Compound	Space group	Case	Functional	Remark	Result
zinc- and hafnium-codoped wurtzite GaN, with 4.17% and 4.17% of cation sites occupied, respectively	-	σ = 0, Ga44Zn2Hf2N48 SQS (one configuration), lowest path found for P reversal of 48 f.u., no constraint on the path	DFT (r2SCAN)	not checked against measurements	transition-state energy for polarization switching, relative to the initial polar state 110.1 meV per formula unit
β-Si3N4 (0001) with surface densities of 6.0 nm⁻² for NH2 and 6.0 nm⁻² for NH	-	surface N atom (bonded to 2 Si, and to Hf of the adsorbate; 1.5 Å below the adsorbate-free surface's top heavy atom) beside the adsorbed product of the step N-H* + HfBr4 → N-HfBr3* + HBr, surface coverage 0.67 nm⁻²	PBEsol ΔSCF on r2SCAN+rVV10 geometries	its lab check passed, but had no case like this; the product may have lower forms	N 1s BE (vs. E_vac of the adsorbate-free surface, one-point calibration to experiment) 400.08 eV; N 1s binding energy shift relative to the substrate peak -0.47 eV
amorphous InGaZnO4 of low density (4.75 g/cm³)	-	O atom (bonded to 2 Ga and 1 Zn; 3.52 Å from the defect) at an O vacancy (charge +2; the missing O was bonded to 1 In, 1 Ga and 1 Zn; nearest metals Zn at 1.9 Å, In at 2.2 Å, Ga at 2.5 Å, Ga at 3.2 Å and Ga at 3.3 Å)	HSE06 on r2SCAN geometries	such values missed their lab check; a learned potential made the glass	NQCC C_Q for ¹⁷O -5.22 MHz
decomposition of surface-bound Al(C2H5)2F to surface-bound Al(C2H5)F and C2H5 on aluminum-terminated Al3Ta(110)	-	-	RPBE//rev-vdW-DF2	this method puts whole depositions too far uphill	reaction energy with each species adsorbed separately 0.03 eV
corundum (aluminium oxide)	-	(V_O + V_O) complex, charge +1, spin 1/2, about Ci symmetry, nucleus: Al with 5 O at 1.80 to 1.97 Å, 2.92 Å from the atom with the most spin, mean of 2 alike	hybrid DFT (HSE06)	the isotropic part lacks core polarization	²⁷Al Fermi contact coupling A_iso 26.8 MHz; axial hyperfine coupling constant b of ²⁷Al with A∥ = a + 2b 4.80 MHz
amorphous SiO2 with 4.1 OH/nm²	-	reaction Mo(CO)6 → Mo(CO)5* + CO at a full inhibitor layer of methanesulfonic acid (bound by MeSO3H + OH* → CH3SO3* + H2O; 3.4 per nm²), 1.45 nm² surface unit cell	HSE06-D3(BJ)//r2SCAN+rVV10	not checked against measurements; one patch of a glass that a learned potential made; the slab has a lower form	transition-state level, with the zero of energy at the separated reactants 1.36 eV; transition-state energy relative to the adsorbed state 2.04 eV; shift of the transition-state energy by the inhibitor, inhibited less uninhibited surface, each at its best site 1.11 eV; ΔE_rxn (separated reactants → adsorbed products) 1.22 eV; reaction energy from the separated reactants to the separated products 1.34 eV
single gas-phase pair of neutral Sc and Fe atoms	-	most stable electronic state found, plus sign indicates excess positive charge on the Fe side	scalar-relativistic r2SCAN	-	dipole moment at a separation of 0.2 Å 1.54 D; dipole moment at a separation of 0.25 Å -2.73 D; dipole moment at a separation of 0.3 Å -2.88 D; dipole moment at a separation of 0.35 Å -3.00 D; dipole moment at a separation of 0.4 Å 0.87 D; dipole moment at a separation of 0.45 Å 1.33 D
amorphous In-Ga-Zn oxide (In:Ga:Zn = 1:2:1)	-	Ga atom (bonded to 5 O; 2.57 Å from the defect) at interstitial H (charge -1; as a hydroxyl; nearest metals Ga at 2.5 Å, Ga at 2.6 Å, Ga at 2.6 Å, Ga at 2.6 Å and In at 2.6 Å)	DFT (r2SCAN)	not checked against measurements; a learned potential made the glass; metals trap two of the electrons, and in HSE06 such forms are almost never as stable as charge +1; without the cell's charged background, about 0.2 eV higher per unit of positive charge; with the core hole its sign may differ	initial-state gallium 1s core-electron binding energy minus its mean value in the film without defects -0.14 eV; initial-state contribution to the Ga 1s binding energy shift, referenced to the same atom with no defect present -0.04 eV
diamond cubic elemental silicon	Fd-3m	F_i defect, most stable geometry for each charge state	DD-r2SCAN	-	ε(1+/1-) − E_v 0.77 eV; ∂(ε(+1/-1) − E_VBM)/∂P -25 meV/GPa; pressure dependence of the (+1/-1) level depth below E_C, d(E_C − E_T)/dP 8 meV/GPa
anosovite-type tritantalum pentanitride	-	La_Ta defect, 8f Wyckoff site, 6 N neighbours, mean distance 2.09 Å	DD-RSH-CAM	less sure for a partly filled d or f shell	ε(4+/0) − E_v 0.80 eV; E_c − ε(4+/0) 1.50 eV; ε(0/2-) − E_v 1.48 eV; E_c − ε(0/2-) 0.82 eV
Si–O bond-breaking reaction of HF with the zirconium silicate cluster Si(OH)3-OZr(OH)3 in water	-	3 additional explicit H₂O, etchant at 1 mol L⁻¹, associative reaction path	PBE0-D3(BJ)/SMD//B3LYP-D4	this method missed its lab check; the change with temperature is unreliable; the metal has fewer neighbors than in many solids, so may react far more easily than its film; the metal may hold too few waters; forms with a further bridge, which can be much lower, were left out	log10 k (Eyring, per bond, k in s⁻¹, 80 °C, 1 M etchant) 2.3
gas-phase reaction [Mg(vinyl)2]2 → 2 Mg(vinyl)2	-	-	CCSD(T)//PBE0-D3(BJ)	not checked against measurements	298 K dissociation enthalpy 145.4 kJ/mol
interstitial W inside the layer of free-standing Janus 2H-WSSe monolayer	-	-	rev-vdW-DF2	the same atoms are lower as another defect; a charge between them is left out, and may be lower; such values missed their lab check	ε(0/2-) − E_v 1.97 eV; E_c − ε(0/2-) -0.22 eV; absolute (0/-2) transition level (vacuum level = 0) -3.67 eV
the reaction SiI2OH* → SiIOH* + I* on Si-terminated tetragonal MoSi2(112)	-	-	r2SCAN+rVV10//rev-vdW-DF2	not checked against measurements	reaction energy with each species adsorbed separately -0.34 eV
Si0.5Ge0.5(100) (2×1) reconstruction with one H on each atom of the dimers	-	etch step (*Ge)2(*GeH)SiH + HCl(g) → (*Ge)2SiHCl + *GeH2 (HCl breaking the Si-Ge dimer bond), Si site with initial d(Si–H) = 1.49 Å and d(Si–Ge) = 2.38, 2.39, 2.44 Å, 1.22 nm² supercell	r2SCAN+rVV10	one random arrangement of the alloy	ZPE correction to the activation energy from the adsorbed state -0.04 eV; ZPE correction to the transition-state energy (vs. separated reactants) -0.03 eV; zero-point energy correction to the pre-reaction adsorption energy 0.01 eV; reaction ZPE change, ΔZPE_rxn (product minus separated reactants) 0.06 eV
tungstenite (tungsten(IV) sulfide)	P6_3/mmc	B_S defect, μ_i = μ_i(pure element) for every species	r2SCAN+rVV10 with HSE06 band edges	not checked against measurements	defect formation energy with E_F halfway between the VBM and CBM 3.69 eV; favoured charge state with the Fermi energy at the middle of the band gap -1 e
cubic aluminium antimonide	F-43m	antiphase domain boundary on (110), with in-plane displacement from the ideal configuration, normal strain ε_⊥ = +3%, including work against constant σ_⊥	HSE06 on r2SCAN geometries	not checked against measurements	fault energy per unit area 412 mJ/m²
reaction CH2FCF2(g) + e⁻ → C2HF3⁺(g) + H⁻(g) + e⁻	-	parent molecule: 1,1,2-trifluoroethyl radical	B2GP-PLYP-D3(BJ)//ωB97X-D3(BJ)	not checked against measurements	thermodynamic threshold (T = 0 K) 11.23 eV
bare Mo(110)	-	reaction [CH3S]* + MoCl5 → Cl* + [CH3S]MoCl4 at a full inhibitor layer of methanethiol (bound by MeSH → CH3S* + ½ H2; 7.8 per nm²), 1.54 nm² cell, gas at 10 Pa	transition-state theory on optB88-vdW//r2SCAN+rVV10	not checked against measurements; each molecule is taken to wait as the bound ion; from a constrained structure, not a true saddle; the adsorbed precursor is ionized, so this holds only at about one per cell; the separated products may be too high; with estimated vibrations	log10 of the net rate per site in s⁻¹ at 250 °C, for this reaction in the absence of competing ones -8.6; log10 of the net rate per site in s⁻¹ at 400 °C, for this reaction in the absence of competing ones -4.1; log10 of the net rate per site in s⁻¹ at 550 °C, for this reaction in the absence of competing ones -1.3
pristine Cu(111)	-	reaction RuO4 → RuO3* + O* at a full inhibitor layer of iodoethane (bound by EtI → C2H5* + I*; 2.7 per nm²), less one molecule per cell,, 1.48 nm² surface unit cell	rev-vdW-DF2//r2SCAN+rVV10	not checked against measurements	transition-state level, with the zero of energy at the separated reactants -2.03 eV; transition-state energy relative to the adsorbed state 0.71 eV; shift of the transition-state energy by the inhibitor, inhibited less uninhibited surface, each at its best site -0.23 eV; ΔE_rxn (separated reactants → adsorbed products) -2.27 eV
oxidation of the Si–H bond in the silicon cluster model SiH(SiH3)2–H by aqueous Br2	-	etchant conc. 1 M, single-step oxidation, 3 added explicit H₂O	ωB97M-V/C-PCM//B3LYP-D4	this method missed its lab check	relative Gibbs energy of the pre-reactive complex (25 °C, separated reactants as zero) 33.4 kJ/mol; product-complex free energy at 25 °C, referenced to the free reactants -209.0 kJ/mol
AlN (wurtzite), Dy content 33.3% of cation sites	-	relaxed lattice parameters and positions (zero stress), one Al32Dy16N48 SQS, no configurational averaging	DFT-PBEsol	not checked against measurements	a-axis lattice constant 3.347 Å; lattice constant c 5.177 Å
gaseous GaCl3(NH2Me)	-	-	PBE0-D3(BJ)	-	central-atom-to-ligand Ga-Cl distance 2.149 Å; central-atom-to-ligand Ga-N distance 2.046 Å; IAO atomic charge at the Ga center 0.78 e; QTAIM charge on the central Ga 1.67 e
amorphous Ga2O3	-	O atom (bonded to 3 Ga at 1.82 to 2.04 Å), quenched sample no. 1, free of defects	LAK on r2SCAN geometries	such values missed their lab check; a learned potential made the glass	NQCC C_Q for ¹⁷O 4.55 MHz